| compound | space group | case | method | remark | result |
|---|---|---|---|---|---|
| Ag4AsH | R-3m | - | MS2 | - | near-Fermi-level density of states (DOS, window half-width ≈ 0.2 eV) 0.330 states/eV per atom |
| WAl4 | I4/m | +2.4% (100) biaxial strain | SCAN | doubtful: the cells may differ in a second way, such as a distortion that only some of them made, so their differences needn't come from the stated change | near-Fermi-level density of states (DOS, window half-width ≈ 0.2 eV) 0.346 states/eV per atom |
| IrCuGe2 | Pnnm | - | DFT (r2SCAN) | - | near-Fermi-level density of states (DOS, window half-width ≈ 0.2 eV) 0.332 states/eV per atom |
| NiCu2Al3 | P-3m1 | - | WC | - | near-Fermi-level density of states (DOS, window half-width ≈ 0.2 eV) 0.218 states/eV per atom |
| ordered HfVGe0.5Si0.5 | P4mm | - | WC | - | near-Fermi-level density of states (DOS, window half-width ≈ 0.2 eV) 0.443 states/eV per atom |
| NbPdGe | P4/nmm | - | DFT-PBEsol | - | near-Fermi-level density of states (DOS, window half-width ≈ 0.2 eV) 0.670 states/eV per atom |
| TiNbFe4 | F-43m | - | DFT-PBE | - | near-Fermi-level density of states (DOS, window half-width ≈ 0.2 eV) 1.309 states/eV per atom; spin polarization near EF -22.30 %; maximum atom-resolved spin moment 1.606 μ_B |
| BaSb2 | P2_1/m | +2.4% uniaxial strain parallel to [001] | DFT-PBEsol | doubtful | near-Fermi-level density of states (DOS, window half-width ≈ 0.2 eV) 0.161 states/eV per atom |
| Cu3PTe4 | I-42m | +2% biaxial strain in the (100) plane, other dimensions held | DFT-PBEsol | - | near-Fermi-level density of states (DOS, window half-width ≈ 0.2 eV) 0.258 states/eV per atom; strain-induced change in total energy 7.581 meV atom⁻¹; average of the two in-plane principal stresses (tension taken as positive) 2.409 GPa |
| AuAgSe | Pmmm | 15 GPa | DFT-PBEsol | - | near-Fermi-level density of states (DOS, window half-width ≈ 0.2 eV) 0.270 states/eV per atom |
| CdSnSe2 | P-6m2 | on the lattice of CdSnS2 | rVV10 | - | near-Fermi-level density of states (DOS, window half-width ≈ 0.2 eV) 0.418 states/eV per atom |
| SbB3N4 | Pmm2 | - | r2SCAN+D3(BJ) | - | near-Fermi-level density of states (DOS, window half-width ≈ 0.2 eV) 0.204 states/eV per atom |
| CuIn | Pm-3m | on the lattice of AgIn | PBE+D3 | - | near-Fermi-level density of states (DOS, window half-width ≈ 0.2 eV) 0.448 states/eV per atom; average electron speed at the Fermi level 11.15 10⁵ m/s |
| TaNbN2 | Pmm2 | - | r2SCAN+rVV10 | - | near-Fermi-level density of states (DOS, window half-width ≈ 0.2 eV) 0.039 states/eV per atom |
| Fe2CoNi | P2/m | -0.8% (100) biaxial strain | DFT-PBE | - | near-Fermi-level density of states (DOS, window half-width ≈ 0.2 eV) 0.947 states/eV per atom; spin polarization near EF -67.07 %; maximum atom-resolved spin moment 2.606 μ_B; strain-induced change in total energy 2.107 meV atom⁻¹; average of the two in-plane principal stresses (tension taken as positive) -3.400 GPa |
| beta-elemental tin | I4_1/amd | - | DFT-PBE | - | near-Fermi-level density of states (DOS, window half-width ≈ 0.2 eV) 0.466 states/eV per atom; average electron speed at the Fermi level 12.93 10⁵ m/s |
| Ge3Sn | P-4m2 | - | TPSS | - | near-Fermi-level density of states (DOS, window half-width ≈ 0.2 eV) 0.058 states/eV per atom |
| L12 LuGa3 | - | - | DFT (r2SCAN) | - | near-Fermi-level density of states (DOS, window half-width ≈ 0.2 eV) 0.359 states/eV per atom; average electron speed at the Fermi level 8.247 10⁵ m/s |
| TiTaC2 | R3m | - | DFT-PBE | - | near-Fermi-level density of states (DOS, window half-width ≈ 0.2 eV) 0.360 states/eV per atom; average electron speed at the Fermi level 4.839 10⁵ m/s |
| VCd2Ge | P4/mmm | - | DFT-PBEsol | - | near-Fermi-level density of states (DOS, window half-width ≈ 0.2 eV) 0.945 states/eV per atom; average electron speed at the Fermi level 3.170 10⁵ m/s; spin polarization near EF 57.02 %; maximum atom-resolved spin moment 1.706 μ_B |
| Li2NiIn | F-43m | - | DFT (r2SCAN) | - | near-Fermi-level density of states (DOS, window half-width ≈ 0.2 eV) 0.449 states/eV per atom; average electron speed at the Fermi level 7.077 10⁵ m/s |
| BaYAu2O5 | P4/mmm | - | DFT-PBE | - | near-Fermi-level density of states (DOS, window half-width ≈ 0.2 eV) 0.374 states/eV per atom |
| WGeSi | Cm | +2% uniaxial strain parallel to [010] | rSCAN | - | near-Fermi-level density of states (DOS, window half-width ≈ 0.2 eV) 0.106 states/eV per atom |
| AuHg3 | Pm-3m | - | DFT-PBEsol | - | near-Fermi-level density of states (DOS, window half-width ≈ 0.2 eV) 0.415 states/eV per atom |
| hafnium(III) nitride | P6_3/mmc | +3% (0001) biaxial strain | TPSS | doubtful: the k-mesh, or the interpolation on it, may be too coarse | near-Fermi-level density of states (DOS, window half-width ≈ 0.2 eV) 0.242 states/eV per atom; average electron speed at the Fermi level 5.236 10⁵ m/s |
| ordered Si0.5Ge0.4Sn0.1 | R3m | (0001)-plane biaxial strain: +1.6%, cell clamped out of plane | rev-vdW-DF2 | - | near-Fermi-level density of states (DOS, window half-width ≈ 0.2 eV) 0.053 states/eV per atom |
| TaZrSe3Te | P3m1 | in the TaMoSe3Te lattice | rev-vdW-DF2 | - | near-Fermi-level density of states (DOS, window half-width ≈ 0.2 eV) 0.778 states/eV per atom |
| Hf4AuCu | C2/m | -3% (001) biaxial strain | DFT-PBE | - | near-Fermi-level density of states (DOS, window half-width ≈ 0.2 eV) 0.479 states/eV per atom; strain-induced change in total energy 22.57 meV atom⁻¹; average of the two in-plane principal stresses (tension taken as positive) -6.345 GPa |
| Co5PdGe2Si | Amm2 | - | DFT-PBEsol | - | near-Fermi-level density of states (DOS, window half-width ≈ 0.2 eV) 0.876 states/eV per atom; spin polarization near EF -47.43 %; maximum atom-resolved spin moment 1.025 μ_B |
| Fe2PtNi | P2/m | - | SCAN | - | near-Fermi-level density of states (DOS, window half-width ≈ 0.2 eV) 0.775 states/eV per atom; average electron speed at the Fermi level 3.566 10⁵ m/s; spin polarization near EF -59.51 %; maximum atom-resolved spin moment 2.983 μ_B |
| CuRhAl2 | P4/mmm | 12 GPa | DFT-PBEsol | - | near-Fermi-level density of states (DOS, window half-width ≈ 0.2 eV) 0.268 states/eV per atom; average electron speed at the Fermi level 7.690 10⁵ m/s |
| AgIn | P4/mmm | Cmmm starting structure | DFT-PBEsol | - | near-Fermi-level density of states (DOS, window half-width ≈ 0.2 eV) 0.340 states/eV per atom; average electron speed at the Fermi level 12.74 10⁵ m/s; total-energy difference E − E_P4/mmm -0.03 meV atom⁻¹ |